DFT results

| compound | space group | system | method | remark | result | lab value |
|---|---|---|---|---|---|---|
| (100) monoclinic In2Ga3As5 surface | C2, monoclinic | 13.9 Å film | GGA-PBEsol | - | theoretical E_g (direct) 0.851 eV | Ga0.6In0.4As (alloy, F-43m): band gap = 0.9 eV (polycrystal, direct, n-type, extrapolated to 0 K, optical absorption) |
| tetragonal Ge2SiN4 | I-42d, tetragonal | neutral Si-on-Ge antisite defect (SiGe), 28-atom cell, from the pure elements | rSCAN | doubtful: it includes the strain energy of another functional's geometry | energy of formation -2.42 eV | - |
| (11-20) hexagonal TiSiC2 surface | P6_3mc, hexagonal | 8.1 Å film | GGA-PBE | - | conduction band minimum below the vacuum level 3.70 eV | - |
| tetragonal barium tetrafluorostannate | - | isolated sheet, 2 layers | PBEsol+D3 | - | conduction band minimum below the vacuum level 2.18 eV | - |